Calculated properties

Compound	Symmetry	Theory	Remark	E<sub>form</sub> [eV atom⁻¹]
Hf<sub>6</sub>CoSe<sub>2</sub>	P-62m, #189	DFT (r2SCAN)	-	-0.6
ZrHf2GeO8	Cm	DFT (LDA)	doubtful: it includes the strain energy of another functional's geometry	-3.3
FeTi2Te4	C2/m	DFT (r2SCAN)	-	-0.5
CdPb<sub>4</sub>SeTe<sub>4</sub>	Imm2, #44	hybrid DFT (HSE06)	-	-0.5
GdAgOSe	P4/nmm, #129	DFT (PBEsol)	-	-2.0
MgTiPt<sub>6</sub>	P4/mmm, #123	LAK	doubtful: it includes the strain energy of another functional's geometry	-0.8
Cu<sub>2</sub>CoSe<sub>3</sub>	Pmmn, #59	SCAN	doubtful: it includes the strain energy of another functional's geometry	-0.1
Ga<sub>2</sub>Sb<sub>4</sub>N<sub>3</sub>P<sub>3</sub>	P3m1, #156	GAM	-	0.4
TiAuTl<sub>2</sub>	P4/mmm, #123	DFT (PBEsol)	-	0.0
Sr<sub>2</sub>RuS<sub>4</sub>	I4/mmm, #139	SCAN	doubtful: it includes the strain energy of another functional's geometry	-1.3
LaFeSi2	Cmcm	DFT (r2SCAN)	-	-0.5
Fe<sub>3</sub>Mo	Pm-3n, #223	DFT (PBEsol)	-	0.1
Cu<sub>3</sub>NiSe<sub>2</sub>S<sub>2</sub>	Cmm2, #35	hybrid DFT (HSE06)	-	-0.1
Mo<sub>8</sub>Cr	I4/mmm, #139	MACE-MPA-0 (machine-learned potential)	-	0.0
Ag2InSn	P21/m	RPA@r2SCAN	doubtful: it includes the strain energy of another functional's geometry	0.1
SrMg<sub>2</sub>Au<sub>2</sub>Si<sub>2</sub>	R-3m, #166	optB88-vdW	doubtful: it includes the strain energy of another functional's geometry	-0.5
SrEu2Al6Ge6	P-31m	PET-OMat-S (machine-learned potential)	-	-0.4
Ga<sub>7</sub>AlS<sub>8</sub>	P3m1, #156	DFT (LDA)	doubtful: it includes the strain energy of another functional's geometry	-0.8
Sn<sub>2</sub>TiS<sub>4</sub>Se<sub>2</sub>	C2/m, #12	HSE06+D3(BJ)	doubtful: it includes the strain energy of another functional's geometry	-0.8
Cs<sub>2</sub>RbScF<sub>6</sub>	Fm-3m, #225	DFT (PBEsol)	-	-3.3
BaSr<sub>3</sub>Ti<sub>4</sub>O<sub>12</sub>	Amm2, #38	BLYP	doubtful: it includes the strain energy of another functional's geometry	-3.3
LiSb<sub>3</sub>O<sub>4</sub>Cl<sub>2</sub>	Amm2, #38	SevenNet-l3i5+D3(BJ) (machine-learned potential)	-	-1.5
Mg<sub>2</sub>Cd<sub>6</sub>S<sub>5</sub>Se<sub>3</sub>	P3m1, #156	DFT (PBEsol)	-	-0.8
PtSSe	P6<sub>3</sub>mc, #186	LAK	doubtful: it includes the strain energy of another functional's geometry	-0.4